DFT results

Crystal  System  Theory  Remark  Result
Si-O bond cleavage in Si(OH)3-OH by H3PO4 in aqueous solution  1 M etchant, no further explicit water, associative path  PBE0-D3(BJ)/SMD//B3LYP-D4  this method missed its lab check  ΔG of the reactant complex vs. separated reactants (25 °C) 9.9 kJ mol⁻¹; first transition-state free energy with respect to infinitely separated reactants (silicon–oxygen bond formation and hydrogen transfer, 25 °C) 55.8 kJ mol⁻¹; Gibbs free energy at 25 °C of adduct intermediate Int1 referenced to the infinitely separated reactants 35.7 kJ mol⁻¹; second-intermediate free energy referenced to the free reactants (adduct, 25 °C) 33.4 kJ mol⁻¹; G(TS2) − G(separated reactants) for the Si–O bond-breaking step at 25 °C 35.8 kJ mol⁻¹; G_rel of the product complex (25 °C, reference: infinitely separated reactants) -1.7 kJ mol⁻¹
fluorinated bixbyite Y2O3(111), with 3.1 bridging F per nm², after adsorbing 0.5 HF per nm²  1.94 nm² cell  HSE06//r2SCAN+rVV10  -  vacuum-referenced VBM of the slab's upper half -6.51 eV; vacuum-referenced CBM projected on the upper half of the slab -1.40 eV